Simulation summary

bixbyite In₂O₃ in #206, Ba_In, In site with S₆ symmetry, charge state -1
functional: r²SCAN
shortest Ba–O distance around Ba (×3): 2.51 Å
longitudinal force constant ΦL(Ba–O) for the 3 O atoms nearest to Ba: 4.3 eV/Å²
Ba–O distance (4th to 6th nearest O atoms): 2.60 Å
bond-stretching force constant k between Ba and its 4th through 6th closest O atoms: 2.6 eV/Å²